With rev-vdW-DF2, we obtain for the reaction Cu(cyclo[CCH2CH2CHCHCH2CH2CH])* → Cu* + cyclo[CCH2CH2CHCHCH2CH2CH]* on Al/Cu-terminated θ-CuAl2(101) (remark: the saddle has no imaginary mode on a rigid slab; the saddle is mainly another motion than the bond's breaking) a Cu-C bond length in the transition state (breaking bond) of 2.11 angstrom, a net Bader charge on the adsorbate in the activated complex of -0.89 e and a ΔZPE‡ (forward) of 0.00 eV.